DFT results

Task: estimate the DFT (LDA) result for orthorhombic ordered Sn₀.₅Si₀.₅O₂ [Ima2, no. 46] (remark: doubtful).
Answer: hole conductivity effective mass (directional harmonic mean) 1.786 mₑ

Task: estimate the HSE06@PBE result for a 2D sheet of GaS (gallium monosulfide) (in the GaSe lattice).
Answer: theoretical band gap 2.07 eV

Q: What does revTPSS give for hexagonal Mn₂Ta [P6₃/mmc, no. 194] (under biaxial strain of -3% in the (101̄0) plane)?
A: The mean density of states in a window of roughly ±0.4 eV centred on EF is 1.296 states/eV per atom, the spin polarisation of the electronic states near the Fermi level is 3.33 % and the maximum site-projected spin moment is 0.434 μB.

Task: estimate the DFT-r2SCAN result for 10H-carborundum [P3m1, no. 156] (under uniaxial strain of +1% in the [11̄00] direction).
Answer: E(ε) − E(0) 1.571 meV/atom and uniaxial stress σ (positive in tension) 4.941 GPa

Task: estimate the RPBE result for ScTaSbP [P-6m2] (P-6m2 order with 5% unlike pairs).
Answer: mean density of states in a window of roughly ±0.4 eV centred on EF 0.447 states/eV per atom

Q: What does DFT-PBEsol give for CdZnSSe [Pmc21] (-1.2% uniaxial strain along [010])?
A: The longest Cd–X distance (X = first-shell neighbor) is 2.607 Å and the average transverse strain is 0.409 %.

Task: estimate the DFT-PBE result for hexagonal Al₅CuIr [P6̄m2, no. 187] (under biaxial strain of +4.5% in the (0001) plane).
Answer: perpendicular strain ε⊥ along the (0001) normal -3.914 %

Q: What does PET-OMat-S+D3(BJ) (machine-learned potential) give for orthorhombic MoSi₆W₂ [C222, no. 21] (remark: without LO-TO splitting)?
A: The highest Γ-point phonon frequency is 437 cm^-1.

Q: What does PET-OMat-S (machine-learned potential) give for CaIr2As2 [I4/mmm]?
A: The average volume per atom is 19.5 A^3/atom.

Q: What does revPBE+D3(BJ) give for monoclinic Cl₆CsGe₂Rb [Pm, no. 6] ([100] axis strained by +1.6%, remaining dimensions unchanged)?
A: The CBM effective mass is 1.40 mₑ.

Task: estimate the DFT-HSE06 result for rhombohedral Ba₂O₆SrW [R3̄, no. 148] (under uniaxial strain of +0.5% in the [0001] direction).
Answer: theoretical direct band gap 4.454 eV

Q: What does RPBE give for monoclinic Al₄NbNi₂Ta [Cm, no. 8] (5 GPa)?
A: The average volume per atom is 14.6 A^3/atom.

Q: What does DFT-PBE give for monoclinic N₃NbZr₂ [C2/m, no. 12]?
A: The average volume per atom is 11.7 A^3/atom.

Q: What does PET-MAD-S 1.6 (machine-learned potential) give for a 2D sheet of HfSTe (biaxial strain ε∥ = +0.5%) (remark: without LO-TO splitting)?
A: The highest Γ-point phonon frequency is 278 cm^-1.

Q: What does DFT-PBE give for orthorhombic AlMn₂O₄ [Imma, no. 74] (under biaxial strain of +0.5% in the (001) plane)?
A: The lattice parameter a is 6.101 Å, the lattice parameter b is 6.101 Å, the unit-cell parameter c is 8.024 Å, the ρ is 4.466 g/cc, the average nearest-neighbor distance is 1.867 Å and the min. Mn–1NN distance is 1.992 Å.

Task: estimate the DFT-PBEsol result for InBP2 [R3m] (at 6 GPa).
Answer: Fermi-level density of states 0.231 states/eV per atom and average vF 5.126 10⁵ m/s

Task: estimate the DFT-r2SCAN result for hexagonal CoCuV₆ [P6̄m2, no. 187] (remark: doubtful: it includes the strain energy of another functional's geometry).
Answer: enthalpy of formation 0.16 eV per atom

Task: estimate the GFN1-xTB (tight binding) result for LiPd7 [Fm-3m].
Answer: average volume per atom 15.4 A^3/atom

Q: What does PET-OMat-S (machine-learned potential) give for rhombohedral BiFeO3 [R3c] (+3.6% biaxial strain in the (0001) plane, other dimensions held)?
A: The E(ε) − E(0) is 29.98 meV/atom and the direction-averaged in-plane stress σip (positive for tension) is 9.247 GPa.

Task: estimate the mBJ result for tetragonal Ba₂O₆SnZr [P4/mmm, no. 123] (under biaxial strain of -2.4% in the (001) plane).
Answer: CBM effective mass 0.35 mₑ

In experiments on unstrained GaN (sphalerite, F-43m), the band gap is 3.27 eV.
Task: estimate the HSE06@PBE result for beta-gallium mononitride (+1.5% biaxial strain in (001), no Poisson relaxation).
Answer: theoretical band gap 2.48 eV

Q: What does DFT-r2SCAN give for rhombohedral Bi [R-3m]?
A: The mean density of states in a window of roughly ±0.2 eV centred on EF is 0.072 states/eV per atom.

Q: What does PBE+D3(BJ) give for rhombohedral AgBiSeTe [R3m, no. 160]?
A: The ρ is 8.296 g/cc, the average nearest-neighbor distance is 2.907 Å, the lattice parameter a is 4.261 Å, the unit-cell parameter c is 19.99 Å and the mean distance between the bismuth site and the 6 closest atoms is 3.047 Å.

Task: estimate the DFT-PBEsol result for NaCl-type lanthanum monophosphide (remark: doubtful).
Answer: mean density of states in a window of roughly ±0.2 eV centred on EF 0.114 states/eV per atom